Calculations on an N atom (bonded to 3 C, and to Ge of the surface) of intact adsorbed NMe3 on bare Ge(100), with buckled dimers (p(2×2)) (coverage 0.78 per nm²) with PBEsol ΔSCF on r2SCAN+rVV10 geometries yield an EB(N 1s) (adsorbate-free surface E_vac = 0, calibrated to one experimental line) of 405.68 eV.
Calculations on the reaction Hf* + 4 F* + 2 SiH4(g) → HfH2F2(g) + 2 SiH3F(g) at the added Hf atom (originally bonded to 6 F) on HfF4(100) slab with one more HfF4 unit (A = 1.52 nm² per surface cell) with HSE06-D3(BJ)//r2SCAN+rVV10 (remark: r2SCAN+rVV10 missed its lab check on which materials etch) yield an overall reaction energy per removed atom of 3.80 eV.
With LAK with a full core hole on r2SCAN geometries, we obtain for an O atom (neighbours Ga at 1.84 Å (which has 4 O), Ga at 1.92 Å (5 O), Ga at 1.98 Å (6 O)) in amorphous In-Ga-O with In:Ga = 1:2 (quenched structure 4, no defects, broadening of 1 eV, energy axis shifted so the ZnO peak matches experiment) (remark: such values missed their lab check; a learned potential made the glass) an oxygen K-edge photoabsorption onset (defined by σ reaching 0.25 Mb) of 532.77 eV, a center of mass of the O K-edge XAS spectrum between 528 and 548 eV of 538.87 eV, an oxygen K-edge absorption peak energy (1st of 3 peaks) of 534.6 eV, an O K-edge photoabsorption peak location (no. 2 of 3) of 539.8 eV and an O K-edge absorption peak energy (3rd of 3 peaks) of 544.1 eV.
Calculations on the band of the bend of OH bonded to Ga and In (mixed with the antisymmetric deformation of SiH3 bonded to O; umbrella of SiH3 bonded to O; the higher in wavenumber of 2 such; one mode per cell) at the reacting site after the step O-H* + SiH3(NiPr2) → O-SiH3* + HNiPr2 on a-InGaZnO4 with 6.9 surface OH sites per nm² (A_cell = 1.2 nm²) with PBEsol (remark: such values missed their lab check in r2SCAN+rVV10; one small patch, and a learned potential made the glass; the product may have lower forms) yield a harmonic frequency of 969 cm⁻¹.
Calculations on the reaction Ir(CH2CHCHCH2)(Cp)* → Ir(cyclo[CCHCHCHCH])(CH2CHCHCH2)* + H* on Ir(211) precovered with 7.7 NH per nm² (lateral cell area: 1.82 nm²) with rev-vdW-DF2 (remark: this method missed its lab check on clean surfaces' barriers; any barrier to entering the layer is left out) yield a transition-state energy referenced to the vapor-phase reactant of -0.77 eV.
With r2SCAN ΔSCF, we obtain for a Zn atom (neighbours O at 1.94, 1.98 and 2.00 Å; H at 1.64 Å; nearest metal Zn at 2.74 Å; 1.64 Å from the defect) at an O vacancy holding one H (charge -1; as H on metal; the missing O was bonded to 2 In and 2 Zn; nearest metals Zn at 1.9 Å, In at 1.9 Å, Zn at 2.1 Å, In at 2.4 Å and Zn at 2.7 Å) in amorphous In-Zn-O with In:Zn = 1:3 (remark: not checked against measurements; a learned potential made the glass; it may ionize in a larger cell; metals trap two of the electrons, and in HSE06 such forms are almost never as stable as charge +1; without the cell's charged background, about 0.2 eV higher per unit of positive charge) a ΔBE(Zn 2p) relative to the Zn mean in the defect-free film of -0.21 eV.
Calculations on the reaction Ni(iPr-amd)2* → Ni(iPr-amd)* + iPr-amd* on Ni/Si-terminated NiSi(111) precovered with 0.6 iPr-amd per nm² (1.54 nm² cell, iPr-amd: N,N'-diisopropylacetamidinate) with harmonic transition-state theory on rev-vdW-DF2 (remark: this method missed its lab check on clean surfaces' barriers; the surface itself rearranges; the layer rearranges into a higher form than its reference, and a lower one may exist; DFT didn't follow the whole path; may be too fast, as any rise to the separated fragments isn't counted) yield a log₁₀ of the forward rate constant kf (s⁻¹) at 200 °C of 0.6, a log₁₀ of the forward rate constant kf (s⁻¹) at 300 °C of 2.8, a log₁₀ of the forward rate constant kf (s⁻¹) at 400 °C of 4.4 and a common logarithm of the reaction probability per surface collision from the gas phase at 300 °C, layer blocking not included of -0.1.
With rev-vdW-DF2//r2SCAN+rVV10, we obtain for the etch step CH3F(g) → CH3 (on 1 P) + F (on 1 In) (CH3F breaking its C-F bond) on InP (110) surface, no adsorbates (A = 1.47 nm² per surface cell) (remark: not checked against measurements) an activation energy Ea, referenced to the adsorbed state of 0.63 eV, a ΔETS (relative to the separated reactants) of 0.27 eV and an activation energy of the reverse reaction of 1.74 eV.
With r2SCAN with HSE06 band edges, we obtain for Ru substituting for Zn in Mg1 O2 Zn1 in Pmc21, #26 (chemically ordered alloy) (remark: less sure for a partly filled d or f shell; an unsure finite-size correction; the host's gap may be too narrow) a charge-state transition level (+3/+2) referenced to the VBM of 0.56 eV and a charge-state transition level (+3/+2) under the CBM of 3.30 eV.
With RPBE//rev-vdW-DF2, we obtain for the reaction Mo(CH2CHCHCH2)2* → Mo(CH2CHCHCH2)(CH2CHCCH2)* + H* on Mo(110) an activation barrier relative to the adsorbed reactant of 0.64 eV.
Calculations on [Ru(C2H4NO2)2(OH)(H2O)](aq) (octahedral, doublet, ligand bound by 2 amine N and 2 carboxyl O; ligand, in any protonation state: glycinate) with ωB97M-V/SMD//B3LYP-D4 with no outer waters yield a lowest Ru–O(carboxyl) Wiberg bond index of 0.36, a largest ruthenium–carboxyl oxygen Wiberg bond order of 0.47, a Wiberg bond order between ruthenium and the ligand's amine nitrogen of 0.38, a Ru-OH bond order (Wiberg) of 0.64 and a WBI(Ru–OH₂) of 0.29.
Calculations on the Sr-vacancy pair (Sr_Hf–V_O) in HZO in Pc, #7 (atomically ordered alloy, global-minimum geometry for each charge state q) with r2SCAN (remark: not checked against measurements) yield a charge-state transition level (-1/-2) referenced to the VBM of 4.02 eV, a pressure coefficient of the (-1/-2) charge transition level with respect to the valence band edge of 9 meV/GPa and a pressure dependence of the (-1/-2) level depth below EC, d(EC − ET)/dP of 4 meV/GPa.
With r2SCAN, we obtain for an O atom (bonded to 1 In and 3 Zn; 3.46 Å from the defect) at an O vacancy with one H 3.7 Å away (charge -1; as H on metal; the missing O was bonded to 2 In and 2 Zn; the metals nearest to the vacant site are Zn at 1.8 Å, In at 2.0 Å, Zn at 2.3 Å, In at 2.7 Å and In at 3.4 Å) in amorphous oxide with a metal composition of In:Ga:Zn = 5:1:6 (remark: such values missed their lab check; a learned potential made the glass; it may ionize in a larger cell; metals trap two of the electrons, and in HSE06 such forms are almost never as stable as charge +1) a C_Q (e²qQ/h) of ¹⁷O of 3.07 MHz and a ηQ of 0.48.
With PBEsol on r2SCAN geometries, we obtain for Au substituting for Nb in niobium carbide in Fm-3m, #225 (remark: not checked against measurements; the ideal crystal is unstable in this method) a solution energy of Au relative to bulk Au and bulk Nb of 6.80 eV.
With r2SCAN+rVV10, we obtain for the etch step *GeCl2 + HCl(g) → *GeCl2-Cl + H (on 1 O) (HCl splitting its H-Cl bond; once the site has reacted with 2 HCl) on bare rutile GeO2(110) (1.07 nm² cell) (remark: not checked against measurements; sensitive to the slab's thickness) a binding energy of the reactant to the surface (negative if bound) of -0.55 eV.
With HSE06, we obtain for a C atom (bonded to 4 Si at 1.87 to 1.89 Å; 3.2 Å from the defect's centre; 3.7 Å into the 4H-SiC from the interface) at a C vacancy (charge 0; 5.6 Å into the 4H-SiC from the interface) in a stack of 4H-SiC(1-100)/SiO2 interface structure (remark: one small model of the interface) an IAO-derived net atomic charge q(C) in the ground state of -1.06 e.
With PBEsol on HSE06 geometries, we obtain for the Ca-vacancy pair (Ca_Hf–V_O) in m-hafnium oxide (charge -1, spin 1/2, on the O site with 3 Hf at a mean 2.08 Å, about C1 symmetry, nucleus: Hf with 6 O at 2.04 to 2.23 Å, 3.44 Å from the atom with the most spin) a Voronoi spin population of the atom of 0.224 electrons.
Calculations on a top Zn atom (originally bonded to 5 F) carrying 1 hfac (the surface has 1 F fewer) on (101) surface of ZnF2 (A = 1.32 nm² per surface cell) with r2SCAN+rVV10 yield a Bader charge q of the zinc atom of 1.51 e, a total net charge on the ligands (Bader) of -0.71 e, an outward atomic displacement of Zn of 0.12 Å, a length of the shortest bond between Zn and a surface atom of 1.98 Å and a number of bonds still linking the Zn atom to the surface of 4.
With r2SCAN, we obtain for a single H substituting for one O in amorphous In–Hf oxide of composition In:Hf = 5:1 (total charge +1, r(H–In)₁ = 1.94 Å, r(H–In)₂ = 2.01 Å, r(H···O) = 2.58 Å to the nearest O) (remark: a learned potential made the glass; this method's wavenumbers just missed their lab check) a highest harmonic vibrational frequency of H of 1330 cm⁻¹ and a q_Bader(H) of -0.48 e.
With r2SCAN+rVV10, we obtain for the 6-cation-layer free-standing (001) slab of α-PbO2-structured SnO2 (Pbcn) (3 HF adsorbed per side per 54 Å², (2×1) surface unit cell, indices of the 4.7 × 5.7 × 5.2 Å bulk cell) (remark: the same calculation in HSE06 missed its lab check; sensitive to the arrangement of H; the k-mesh can miss a band edge) a bulk-referenced ionization potential (average of the two surfaces) of 8.95 eV.
Calculations on a Cl atom (bonded to 3 Ru of the surface; one of 2 alike) of reacted WCl6 (split into Cl4W (on Ru) and 2 × Cl (on Ru)) on Ru(0001) (clean surface) (surface coverage 0.99 nm⁻²) with r2SCAN ΔSCF on r2SCAN+rVV10 geometries (remark: not checked against measurements; other products may be lower) yield a BE(Cl 2p3/2) + Φ(adsorbate-free surface) − BE(Cl 2p3/2, Cl bonded to W in WCl6 gas) of -1.84 eV, a Cl 2p3/2 BE shift, initial-state part (adsorbate-free surface WF added, reference: Cl bonded to W in gas-phase WCl6) of 0.49 eV and a Cl 2p3/2 BE shift due to final-state effects, referenced to Cl bound to W in WCl6 vapor (WF of the adsorbate-free surface added to the BE) of -2.33 eV.
With r2SCAN+rVV10//rev-vdW-DF2, we obtain for SiH2Cl2(a) → SiHCl2(a) + H(a) on Si-terminated Mo3Si(110) predosed to a coverage of 17.0 O atoms/nm² (lateral cell area: 1.35 nm²) (remark: the same calculation in rev-vdW-DF2 missed its lab check on clean surfaces' barriers; the layer has a lower arrangement that the search missed; the barrier may be too high, as the path starts above the reactants' lowest state; the surface itself rearranges; counts from the reactant's rearranged layer; the top may be too high, as its layer is in a higher form than the reactant's; the search may have missed a lower arrangement of the layer; may include a further rebuilding of the surface) a transition-state energy referenced to the vapor-phase reactant of 5.97 eV.
Calculations on an O atom (bonded to 3 Ga; 2.81 Å from the defect) at an O vacancy holding one H (charge +1; as H on metal; the missing O was bonded to 3 Ga; nearest metals Ga at 1.5 Å, Ga at 1.9 Å, Ga at 3.4 Å, Ga at 3.6 Å and Ga at 3.6 Å) in amorphous In-Ga-O with In:Ga = 1:5 with HSE06 on r2SCAN geometries (remark: such values missed their lab check; a learned potential made the glass; includes a lasting rearrangement of the glass) yield a C_Q (e²qQ/h) of ¹⁷O of 6.31 MHz.
With LDA, we obtain for a 4-layer stack of GaS in AbbA BccB CbbC BaaB stacking (sites lettered from the bottom, anions in capitals) (remark: not checked against measurements) a perpendicular separation of neighbouring atomic planes across the gap between layers 1 and 2 from the bottom of 3.015 Å, a perpendicular separation of neighbouring atomic planes across the gap between layers 2 and 3 from the bottom of 3.058 Å and a perpendicular separation of neighbouring atomic planes across the gap between layers 3 and 4 from the bottom of 3.015 Å.
With HSE06, we obtain for Fe at an interstitial site in 1T-hafnium disulfide (chemical potentials referenced to the elemental phases) (remark: a lower state may be missing; a hybrid suits this metal reservoir poorly; not checked against measurements) a formation energy with the Fermi level at midgap of -1.07 eV, a lowest-formation-energy charge state at midgap of 2 e, a defect formation energy ΔHD,q (q = +2, EF = EV) of -2.94 eV, a defect formation energy ΔHD,q (q = +1, EF = EV) of -1.46 eV and a defect formation energy ΔHD,q (q = 0, EF = EV) of 0.33 eV.
Calculations on the gas-phase dissociation InMe3(SMe2) → InMe2(SMe2) + CH3 with CCSD(T)//ωB97X-D3(BJ) (remark: not checked against measurements) yield a ΔE_diss(0 K) of 2.82 eV.
With r2SCAN+rVV10, we obtain for one Kr atom in amorphous ZrSiO4 (remark: not checked against measurements; a learned potential made the glass; in some cells what the saddle joins is unconfirmed) an activation energy for permeation, from the gas phase to the top of the easiest path through the glass (median of 5 cells) of 3.21 eV, a ZPE-corrected permeation barrier (highest point on the lowest-barrier path through the glass, relative to the free gas, median of 5 cells) of 3.23 eV, a migration barrier from the lowest-energy site to the highest saddle point on the most favorable path through the glass, median across 5 simulation cells of 3.11 eV and a ZPE-corrected diffusion barrier (highest point on the lowest-barrier path through the glass, relative to the most stable site, median of 5 cells) of 3.12 eV.
Calculations on an O atom (in OS; bonded to S, and to Zr of the surface) of reacted SOCl2 (split into OS (on O and Zr), HCl (with H from the slab, on Zr) and Cl (on Zr)) on hydroxylated (-111) surface of monoclinic ZrO2 with 4.5 bridging OH groups per nm² (surface coverage 0.75 nm⁻²) with r2SCAN ΔSCF on r2SCAN+rVV10 geometries (remark: its lab check passed, but had no case like this; other products may be lower) yield an EB(O 1s) (adsorbate-free surface E_vac = 0, calibrated to one experimental line) of 536.61 eV, a ΔBE(O 1s) vs. the substrate peak of 1.95 eV, an O 1s BE shift from the substrate line (initial-state part only) of 1.11 eV and a final-state (screening) contribution to the O 1s binding energy shift from the substrate line of 0.84 eV.
Calculations on a free-standing (0001) film of 7 cation layers cut from α (corundum, R-3c) Al2O3 (indexed on a 4.8 × 4.8 × 13.0 Å cell, 2×2 cell, bare, doped with 1 La for Al per 78 Å² cell, dopants in the outermost cation layer) with PBEsol on r2SCAN+rVV10 geometries (remark: the same calculation in r2SCAN+rVV10 missed its lab check) yield an energy of segregation from the slab's innermost layers (negative when energetically favourable) of -4.524 eV per La.
Calculations on H at an interstitial site in cubic yttrium oxide in Ia-3, #206 (overall spin moment 0 μB when the defect charge is +1, 1 μB when it is 0) with HSE06 (remark: one charge is never the lowest (negative U); from an extrapolated curve; such values missed their lab check) yield a Franck–Condon shift dFC in charge state 0, from the geometry of charge state +1 of 1.27 eV and a SHR in charge state 0, from the geometry of charge state +1 of 34.
Calculations on Ge(OH)3-GeH3 as a germanium cluster model, Ge-Ge bond oxidized by H2O2(aq) with HCl(aq) (3 further explicit H2O molecules, [etchant] 1 M, preassociated, alternative path, multistep oxidation pathway) with LC-ωPBE-D3(BJ)/SMD//B3LYP-D4 (remark: this method missed its lab check; ωB97M-V's barriers for Ge and SiGe are far above those from measured etch rates) yield a Δ‡G at 25 °C (greatest increase from the reactants or any preceding local minimum) of 136.1 kJ mol⁻¹.
With optB88-vdW//rev-vdW-DF2, we obtain for the reaction SiH3Cl* → SiH3* + Cl* on Si-terminated MnP-type RhSi(011) (axes b < a < c) precovered with 8.8 Cl per nm² (lateral cell area: 1.58 nm²) (remark: not checked against measurements) an energy of reaction with all species adsorbed separately of -0.04 eV.